{"formula": "iron diantimonide", "sg": "I4/mcm", "xc": "r2SCAN meta-GGA", "lightness in the CIE L*a*b* color space": 83, "a*": 2, "CIELAB b*": 1, "metric chroma C*_ab": 3}
{"formula": "Sc4IrCu3", "sg": "P4/mmm", "xc": "r2SCAN meta-GGA", "lightness in the CIE L*a*b* color space": 70, "a*": 1, "CIELAB b*": 12, "metric chroma C*_ab": 12}
{"formula": "Y2Pd6Ge", "sg": "P-3m1", "xc": "r2SCAN meta-GGA", "lightness in the CIE L*a*b* color space": 79, "a*": 0.00, "CIELAB b*": 3, "metric chroma C*_ab": 3}
{"formula": "LaCuAl11", "sg": "C2/m", "xc": "r2SCAN meta-GGA", "lightness in the CIE L*a*b* color space": 92, "a*": 0.00, "CIELAB b*": 2, "metric chroma C*_ab": 2}
{"formula": "La2RhPd", "sg": "P21/m", "xc": "r2SCAN meta-GGA", "lightness in the CIE L*a*b* color space": 78, "a*": -1, "CIELAB b*": 1, "metric chroma C*_ab": 2}
{"formula": "Li5Sn2", "sg": "R-3m", "xc": "r2SCAN meta-GGA", "lightness in the CIE L*a*b* color space": 68, "a*": -2, "CIELAB b*": -6, "metric chroma C*_ab": 6}
{"formula": "Ta5Nb6Mo", "sg": "Cmmm", "xc": "r2SCAN meta-GGA", "lightness in the CIE L*a*b* color space": 77, "a*": 1, "CIELAB b*": -2, "metric chroma C*_ab": 2}
{"formula": "Ca2Ir5InSi2", "sg": "P4/mbm", "xc": "r2SCAN meta-GGA", "lightness in the CIE L*a*b* color space": 81, "a*": -2, "CIELAB b*": 12, "metric chroma C*_ab": 12}
{"formula": "Y4Ir3Au", "sg": "P4/mmm", "xc": "r2SCAN meta-GGA", "lightness in the CIE L*a*b* color space": 72, "a*": 7, "CIELAB b*": 8, "metric chroma C*_ab": 11}
{"formula": "SrNiPdAs2", "sg": "P4/nmm", "xc": "r2SCAN meta-GGA", "lightness in the CIE L*a*b* color space": 73, "a*": 1, "CIELAB b*": 17, "metric chroma C*_ab": 17}
{"formula": "Zr4GaC2P", "sg": "P-6m2", "xc": "r2SCAN meta-GGA", "lightness in the CIE L*a*b* color space": 72, "a*": 0.00, "CIELAB b*": 1, "metric chroma C*_ab": 1}
{"formula": "Sc2FePtC", "sg": "P4/mmm", "xc": "r2SCAN meta-GGA", "lightness in the CIE L*a*b* color space": 73, "a*": -1, "CIELAB b*": 1, "metric chroma C*_ab": 2}
{"formula": "SrPd2Al", "sg": "R-3m", "xc": "r2SCAN meta-GGA", "lightness in the CIE L*a*b* color space": 77, "a*": 6, "CIELAB b*": 6, "metric chroma C*_ab": 9}
{"formula": "Y2RhSi2", "sg": "P4/mbm", "xc": "r2SCAN meta-GGA", "lightness in the CIE L*a*b* color space": 74, "a*": -1, "CIELAB b*": -2, "metric chroma C*_ab": 2}
{"formula": "Ti2Cu4Zn", "sg": "Immm", "xc": "r2SCAN meta-GGA", "lightness in the CIE L*a*b* color space": 82, "a*": -2, "CIELAB b*": 6, "metric chroma C*_ab": 6}
{"formula": "MgCuAu14", "sg": "P4/mmm", "xc": "r2SCAN meta-GGA", "lightness in the CIE L*a*b* color space": 83, "a*": 12, "CIELAB b*": 20, "metric chroma C*_ab": 23}
{"formula": "Sc4IrZn2Ga", "sg": "R-3m", "xc": "r2SCAN meta-GGA", "lightness in the CIE L*a*b* color space": 74, "a*": 1, "CIELAB b*": 5, "metric chroma C*_ab": 5}
{"formula": "La2Pt3GaAl4", "sg": "P-4m2", "xc": "r2SCAN meta-GGA", "lightness in the CIE L*a*b* color space": 78, "a*": 6, "CIELAB b*": 3, "metric chroma C*_ab": 6}
{"formula": "Ba3Ga2SnSi", "sg": "Imm2", "xc": "r2SCAN meta-GGA", "lightness in the CIE L*a*b* color space": 72, "a*": -1, "CIELAB b*": -2, "metric chroma C*_ab": 2}
{"formula": "Hf3CuZn12", "sg": "P4/mmm", "xc": "r2SCAN meta-GGA", "lightness in the CIE L*a*b* color space": 80, "a*": 5, "CIELAB b*": 6, "metric chroma C*_ab": 8}
{"formula": "ScMnRu2", "sg": "P4/mmm", "xc": "r2SCAN meta-GGA", "lightness in the CIE L*a*b* color space": 77, "a*": 3, "CIELAB b*": 1, "metric chroma C*_ab": 3}
{"formula": "Mg6ZnAl2", "sg": "P-62m", "xc": "r2SCAN meta-GGA", "lightness in the CIE L*a*b* color space": 93, "a*": 0.00, "CIELAB b*": -1, "metric chroma C*_ab": 1}
{"formula": "Rh5Te8", "sg": "P-3m1", "xc": "r2SCAN meta-GGA", "lightness in the CIE L*a*b* color space": 76, "a*": 4, "CIELAB b*": -2, "metric chroma C*_ab": 5}
{"formula": "Sc2ZrTe4", "sg": "C2/m", "xc": "r²SCAN+rVV10", "lightness in the CIE L*a*b* color space": 64, "a*": 0.00, "CIELAB b*": -4, "metric chroma C*_ab": 4}
{"formula": "Mn2Rh4GaGe", "sg": "R-3m", "xc": "r2SCAN meta-GGA", "lightness in the CIE L*a*b* color space": 75, "a*": 0.00, "CIELAB b*": 4, "metric chroma C*_ab": 4}
{"formula": "Ca5PdIn4", "sg": "P4/mmm", "xc": "r2SCAN meta-GGA", "lightness in the CIE L*a*b* color space": 82, "a*": 6, "CIELAB b*": 8, "metric chroma C*_ab": 9}
{"formula": "neodymium bismuthide", "sg": "Fm-3m", "xc": "r²SCAN+rVV10", "lightness in the CIE L*a*b* color space": 70, "a*": 0.00, "CIELAB b*": -1, "metric chroma C*_ab": 1}
{"formula": "Ni2IrPd", "sg": "R-3m", "xc": "r2SCAN meta-GGA", "lightness in the CIE L*a*b* color space": 88, "a*": 0.00, "CIELAB b*": 5, "metric chroma C*_ab": 5}